Relaxed structures from a DFT study of H at the Σ11 (113)[1-10] symmetric tilt grain boundary in fcc Ag

They can include metastable forms and reference structures, such as a clean host or a free molecule. Learned potentials proposed many of the starting structures, and made any amorphous part.

A slab (Ag110H), relaxed in r2SCAN with the first 15 atoms held:
111
Lattice="7.2568 4.8136 0 -7.2568 4.8136 0 0 0 38.93" pbc="T T F"
Ag -5.083 5.06 18.712
Ag -2.18 5.059 18.712
Ag 0.723 5.059 18.712
Ag 3.626 5.059 18.712
Ag 6.528 5.059 18.712
Ag -2.18 2.446 20.096
Ag 0.723 2.446 20.096
Ag 3.626 2.447 20.096
Ag -0.729 7.26 20.096
Ag 2.174 7.26 20.096
Ag -5.083 5.065 21.46
Ag -2.18 5.065 21.46
Ag 0.723 5.065 21.46
Ag 3.626 5.065 21.46
Ag 6.528 5.065 21.46
H 3.623 4.247 6.294
Ag 0.693 2.4 6.543
Ag -2.189 2.491 6.52
Ag -3.633 7.21 6.541
Ag -0.704 7.214 6.542
Ag 2.178 7.304 6.519
Ag 2.157 4.652 7.524
Ag 5.09 4.653 7.525
Ag -6.54 4.623 7.622
Ag -0.726 4.624 7.622
Ag -3.633 4.654 7.619
Ag -0.751 1.961 8.901
Ag 2.164 1.957 8.928
Ag -2.173 6.771 8.928
Ag 0.742 6.775 8.901
Ag 3.624 6.798 8.909
Ag -5.09 4.169 10.145
Ag -2.175 4.169 10.144
Ag 0.738 4.171 10.088
Ag 3.624 4.18 10.108
Ag -0.746 8.985 10.089
Ag -2.181 1.547 11.358
Ag 0.711 1.555 11.361
Ag -3.632 6.372 11.362
Ag -0.719 6.368 11.361
Ag 2.173 6.361 11.358
Ag -3.632 3.741 12.605
Ag -0.719 3.744 12.593
Ag 2.172 3.741 12.595
Ag 5.077 3.74 12.595
Ag 0.712 8.558 12.593
Ag -0.733 1.115 13.821
Ag -5.085 5.928 13.818
Ag -2.179 5.928 13.818
Ag 0.726 5.929 13.821
Ag 3.625 5.931 13.814
Ag -2.178 3.296 15.076
Ag 0.722 3.294 15.079
Ag 3.625 3.298 15.075
Ag -0.729 8.108 15.079
Ag 2.171 8.11 15.075
Ag 0.721 0.677 16.273
Ag -3.631 5.491 16.27
Ag -0.728 5.49 16.273
Ag 2.176 5.49 16.273
Ag 5.074 5.49 16.273
Ag -3.632 2.859 17.567
Ag -0.729 2.858 17.572
Ag 2.175 2.857 17.568
Ag -2.181 7.67 17.568
Ag 0.723 7.672 17.572
Ag -3.631 2.869 22.614
Ag -0.728 2.868 22.613
Ag 2.175 2.868 22.612
Ag -2.179 7.682 22.613
Ag 0.724 7.682 22.613
Ag 0.724 0.687 23.898
Ag -3.63 5.5 23.898
Ag -0.727 5.5 23.898
Ag 2.175 5.5 23.899
Ag 5.079 5.5 23.899
Ag -2.178 3.309 25.106
Ag 0.725 3.309 25.105
Ag 3.628 3.308 25.105
Ag -0.726 8.122 25.105
Ag 2.177 8.123 25.106
Ag -0.725 1.129 26.355
Ag -5.08 5.942 26.355
Ag -2.177 5.942 26.355
Ag 0.725 5.942 26.355
Ag 3.628 5.942 26.355
Ag -3.628 3.751 27.578
Ag -0.726 3.751 27.578
Ag 2.177 3.751 27.577
Ag 5.08 3.751 27.577
Ag 0.727 8.565 27.578
Ag -2.176 1.557 28.82
Ag 0.727 1.557 28.821
Ag -3.627 6.37 28.82
Ag -0.725 6.371 28.82
Ag 2.178 6.371 28.82
Ag -5.078 4.16 30.033
Ag -2.176 4.16 30.034
Ag 0.727 4.16 30.033
Ag 3.629 4.16 30.032
Ag -0.724 8.974 30.032
Ag -0.724 2.003 31.336
Ag 2.179 2.002 31.336
Ag -2.176 6.815 31.335
Ag 0.727 6.816 31.335
Ag 3.63 6.816 31.335
Ag -6.529 4.621 32.408
Ag -3.626 4.621 32.409
Ag -0.724 4.621 32.408
Ag 2.178 4.622 32.407
Ag 5.082 4.622 32.406

A slab (Ag110H), relaxed in r2SCAN with the first 15 atoms held:
111
Lattice="7.2568 4.8136 0 -7.2568 4.8136 0 0 0 38.93" pbc="T T F"
Ag -5.083 5.06 18.712
Ag -2.18 5.059 18.712
Ag 0.723 5.059 18.712
Ag 3.626 5.059 18.712
Ag 6.528 5.059 18.712
Ag -2.18 2.446 20.096
Ag 0.723 2.446 20.096
Ag 3.626 2.447 20.096
Ag -0.729 7.26 20.096
Ag 2.174 7.26 20.096
Ag -5.083 5.065 21.46
Ag -2.18 5.065 21.46
Ag 0.723 5.065 21.46
Ag 3.626 5.065 21.46
Ag 6.528 5.065 21.46
H 0.754 0.697 5.94
Ag -2.191 2.414 6.537
Ag 0.721 2.408 6.505
Ag 3.634 2.415 6.537
Ag -0.747 7.195 6.516
Ag 2.19 7.195 6.515
Ag -6.534 4.587 7.518
Ag -3.607 4.6 7.629
Ag -0.709 4.593 7.61
Ag 2.153 4.594 7.611
Ag 5.051 4.6 7.628
Ag -0.735 1.966 8.928
Ag 2.179 1.967 8.929
Ag -2.178 6.768 8.906
Ag 0.722 6.799 8.893
Ag 3.621 6.769 8.907
Ag -5.096 4.177 10.096
Ag -2.185 4.175 10.138
Ag 0.722 4.175 10.12
Ag 3.629 4.175 10.138
Ag -0.716 8.991 10.095
Ag 0.722 1.549 11.36
Ag -2.186 1.554 11.367
Ag -3.627 6.368 11.368
Ag -0.727 6.366 11.351
Ag 2.171 6.365 11.351
Ag -3.643 3.739 12.591
Ag -0.727 3.738 12.6
Ag 2.172 3.738 12.6
Ag 5.088 3.739 12.591
Ag 0.722 8.552 12.593
Ag -0.73 1.112 13.818
Ag -5.082 5.925 13.818
Ag -2.177 5.924 13.822
Ag 0.722 5.931 13.816
Ag 3.622 5.924 13.822
Ag -2.183 3.294 15.073
Ag 0.722 3.295 15.079
Ag 3.628 3.294 15.073
Ag -0.73 8.107 15.079
Ag 2.175 8.107 15.08
Ag 0.722 0.675 16.269
Ag -3.632 5.49 16.273
Ag -0.728 5.488 16.274
Ag 2.173 5.488 16.274
Ag 5.077 5.49 16.273
Ag -3.63 2.857 17.57
Ag -0.729 2.856 17.569
Ag 2.175 2.856 17.569
Ag -2.181 7.671 17.569
Ag 0.723 7.672 17.57
Ag -3.631 2.868 22.613
Ag -0.729 2.868 22.613
Ag 2.174 2.868 22.613
Ag -2.181 7.682 22.613
Ag 0.722 7.681 22.612
Ag 0.722 0.685 23.899
Ag -3.632 5.499 23.898
Ag -0.729 5.499 23.898
Ag 2.173 5.499 23.898
Ag 5.076 5.499 23.898
Ag -2.18 3.307 25.106
Ag 0.721 3.308 25.105
Ag 3.623 3.307 25.106
Ag -0.73 8.12 25.104
Ag 2.173 8.12 25.104
Ag -0.73 1.126 26.355
Ag -5.084 5.94 26.355
Ag -2.182 5.94 26.354
Ag 0.721 5.94 26.354
Ag 3.624 5.94 26.354
Ag -3.633 3.748 27.576
Ag -0.73 3.748 27.578
Ag 2.171 3.748 27.578
Ag 5.075 3.748 27.576
Ag 0.721 8.561 27.577
Ag -2.182 1.554 28.82
Ag 0.721 1.553 28.82
Ag -3.633 6.367 28.82
Ag -0.731 6.366 28.819
Ag 2.172 6.366 28.819
Ag -5.084 4.155 30.031
Ag -2.182 4.155 30.032
Ag 0.72 4.156 30.033
Ag 3.623 4.155 30.032
Ag -0.732 8.969 30.031
Ag -0.731 1.997 31.334
Ag 2.171 1.997 31.334
Ag -2.182 6.81 31.334
Ag 0.72 6.809 31.332
Ag 3.622 6.81 31.334
Ag -6.537 4.615 32.405
Ag -3.633 4.616 32.407
Ag -0.731 4.616 32.408
Ag 2.171 4.616 32.408
Ag 5.074 4.616 32.407
